| formula | case | theory | remark | result |
|---|---|---|---|---|
| polar o-phase (Pca21) HfO<sub>2</sub>(001) with RhAl(110) top and bottom contacts shorted together | 8 cation planes thick, CsCl-type RhAl strained to fit the film, abrupt single-domain model, polarization counted from cubic fluorite | TASK on r2SCAN+rVV10 geometries | the same calculation in r2SCAN+rVV10 missed its lab check; includes any change in the interface's bonding | n-type Schottky barrier for P away from the electrode relative to P toward it -0.70 eV |
| short-circuited Rh(111)/wurtzite Zn<sub>0.67</sub>Mg<sub>0.33</sub>O(0001)/Rh(111) capacitor | 8 cation planes thick, ordered alloy with zigzag chains of the rarer cation, fcc Rh strained to fit the film, abrupt single-domain model | PBEsol with a finer k-mesh on r2SCAN+rVV10 geometries | the same calculation in r2SCAN+rVV10 missed its lab check; a band edge is near the Fermi level in r2SCAN+rVV10, so carriers may spill into the film; includes any change in the interface's bonding | n-type Schottky barrier for P away from the electrode relative to P toward it -0.56 eV |
| short-circuited Pt(111)/wurtzite Al<sub>0.67</sub>Sc<sub>0.33</sub>N(0001)/Pt(111) capacitor | 8 cation planes thick, ordered alloy with zigzag chains of the rarer cation, fcc Pt strained to fit the film, abrupt single-domain model, with Ru in place of the metal of the electrode's first plane at its top interface, at the top electrode | r2SCAN+rVV10 | this method missed its lab check; an electrode reconstructed; includes any change in the interface's bonding | n-type Schottky barrier for P away from the electrode relative to P toward it -0.23 eV; screening length λ<sub>eff</sub> -0.009 Å |
| a shorted capacitor of polar (Pca21) Hf0.5Zr0.5O2 (001) between Pt(110) electrodes | 8 cation planes thick, ordered alloy, fcc Pt strained to fit the film, abrupt single-domain model, polarization counted from cubic fluorite | r2SCAN+rVV10 | this method missed its lab check; the electrode is strained by up to 5.7%; an electrode reconstructed; includes any change in the interface's bonding | n-type Schottky barrier for P away from the electrode relative to P toward it -0.82 eV; screening length λ<sub>eff</sub> -0.056 Å |
| polar Pca2_1 HfO<sub>2</sub>(001) slab between the (110) faces of two molybdenum electrodes shorted together | 8 cation planes thick, bcc Mo strained to fit the film, abrupt single-domain model, polarization counted from cubic fluorite, with 1 O removed for each outermost cation at its top interface, at the bottom electrode | LDA on r2SCAN+rVV10 geometries | the same calculation in r2SCAN+rVV10 missed its lab check; includes any change in the interface's bonding | n-type Schottky barrier for P away from the electrode relative to P toward it -0.63 eV |
| polar o-phase (Pca21) Hf<sub>0.5</sub>Zr<sub>0.5</sub>O<sub>2</sub>(001) with TiC(110) top and bottom contacts shorted together | 8 cation planes thick, ordered alloy, rock-salt TiC strained to fit the film, single domain, polarization counted from cubic fluorite | RPBE on r2SCAN+rVV10 geometries | the same calculation in r2SCAN+rVV10 missed its lab check; an electrode reconstructed; an interface reacted; includes any change in the interface's bonding | n-type Schottky barrier for P away from the electrode relative to P toward it 0.52 eV |
| a shorted capacitor of wurtzite Al0.86B0.14N (0001) between N-ended TiN(111) electrodes | 8 cation planes thick, ordered alloy with zigzag chains of the rarer cation, rock-salt TiN strained to fit the film, single domain | RPBE on r2SCAN+rVV10 geometries | the same calculation in r2SCAN+rVV10 missed its lab check; an electrode reconstructed; an interface reacted; includes any change in the interface's bonding | n-type Schottky barrier for P away from the electrode relative to P toward it 0.06 eV |
| shorted parallel-plate capacitor made of (0001)-oriented WZ Al<sub>0.67</sub>Sc<sub>0.33</sub>N and (111)-oriented, titanium-terminated TiN electrodes | 8 cation planes thick, ordered alloy with zigzag chains of the rarer cation, rock-salt TiN strained to fit the film, single domain, with Si in place of all the outermost cations at its top interface, at the bottom electrode | r2SCAN+rVV10 | this method missed its lab check; the electrode is strained by up to 5.6%; an interface reacted; carriers spilled into the film in r2SCAN+rVV10, so barriers and fields reflect a pinned band edge, not the interface; includes any change in the interface's bonding | n-type Schottky barrier for P away from the electrode relative to P toward it -1.24 eV; screening length λ<sub>eff</sub> -0.045 Å |
| polar Pca2_1 Hf<sub>0.5</sub>Zr<sub>0.5</sub>O<sub>2</sub>(001) slab between the (110) faces of two tungsten electrodes shorted together | 8 cation planes thick, ordered alloy, bcc W strained to fit the film, abrupt single-domain model, polarization counted from cubic fluorite, with Pt in place of the metal of the electrode's first plane at its top interface, at the top electrode | TASK on r2SCAN+rVV10 geometries | the same calculation in r2SCAN+rVV10 missed its lab check; an electrode reconstructed; includes any change in the interface's bonding | n-type Schottky barrier for P away from the electrode relative to P toward it -0.96 eV |
| polar Pca2_1 Hf<sub>0.5</sub>Zr<sub>0.5</sub>O<sub>2</sub>(001) slab between the (111) faces of two palladium electrodes shorted together | 8 cation planes thick, ordered alloy, fcc Pd strained to fit the film, abrupt single-domain model, polarization counted from cubic fluorite | r2SCAN+rVV10 | this method missed its lab check; the electrode is strained by up to 5.4%; includes any change in the interface's bonding | n-type Schottky barrier for P away from the electrode relative to P toward it -0.65 eV; screening length λ<sub>eff</sub> -0.046 Å |
| polar Pca2_1 Hf<sub>0.5</sub>Zr<sub>0.5</sub>O<sub>2</sub>(001) slab between the O faces of two RuO<sub>2</sub>(100) electrodes shorted together | 8 cation planes thick, ordered alloy, rutile RuO2 strained to fit the film, abrupt single-domain model, polarization counted from cubic fluorite, with 1/2 H added for each outermost cation at its top interface, at the top electrode | RPBE on r2SCAN+rVV10 geometries | the same calculation in r2SCAN+rVV10 missed its lab check; an electrode reconstructed; sensitive to spin; includes any change in the interface's bonding | n-type Schottky barrier for P away from the electrode relative to P toward it 0.78 eV |
| metal-ferroelectric-metal stack of (111)-oriented Pca2_1 ZrO<sub>2</sub> and Cr(111) electrodes at zero bias | 6 cation planes thick, bcc Cr strained to fit the film, abrupt single-domain model, polarization counted from cubic fluorite | RPBE on r2SCAN+rVV10 geometries | the same calculation in r2SCAN+rVV10 missed its lab check; the electrode is strained by up to 6.5%; an electrode reconstructed; sensitive to spin; includes any change in the interface's bonding | n-type Schottky barrier for P away from the electrode relative to P toward it -0.35 eV |
| polar Pca2_1 HfO<sub>2</sub>(001) slab between the (110) faces of two tungsten electrodes shorted together | 8 cation planes thick, bcc W strained to fit the film, abrupt single-domain model, polarization counted from cubic fluorite, with 1/2 O removed and 1/2 N added for each outermost cation at its top interface, at the bottom electrode | PBEsol with a finer k-mesh on r2SCAN+rVV10 geometries | the same calculation in r2SCAN+rVV10 missed its lab check; includes any change in the interface's bonding | n-type Schottky barrier for P away from the electrode relative to P toward it -0.54 eV |
| polar Pca2_1 ZrO<sub>2</sub>(001) slab between the Ta faces of two TaC(111) electrodes shorted together | 8 cation planes thick, rock-salt TaC strained to fit the film, abrupt single-domain model, polarization counted from cubic fluorite | spin-polarized r2SCAN+rVV10 on geometries relaxed without spin | the same calculation in r2SCAN+rVV10 missed its lab check; includes any change in the interface's bonding | n-type Schottky barrier for P away from the electrode relative to P toward it -0.80 eV |
| wurtzite-structured Al<sub>0.67</sub>Sc<sub>0.33</sub>N(0001) thin film with ruthenium (0001) top and bottom electrodes shorted together | 8 cation planes thick, ordered alloy with zigzag chains of the rarer cation, hcp Ru strained to fit the film, abrupt single-domain model, with 1 N added for each outermost cation at its top interface, at the top electrode | LDA on r2SCAN+rVV10 geometries | the same calculation in r2SCAN+rVV10 missed its lab check; includes any change in the interface's bonding | n-type Schottky barrier for P away from the electrode relative to P toward it 0.41 eV |
| a shorted capacitor of polar (Pca21) ZrO2 (001) between WSi2(110) electrodes | 8 cation planes thick, tetragonal WSi2 strained to fit the film, abrupt single-domain model, polarization counted from cubic fluorite | PBEsol with a finer k-mesh on r2SCAN+rVV10 geometries | the same calculation in r2SCAN+rVV10 missed its lab check; the electrode is strained by up to 7.2%; includes any change in the interface's bonding | n-type Schottky barrier for P away from the electrode relative to P toward it -0.96 eV |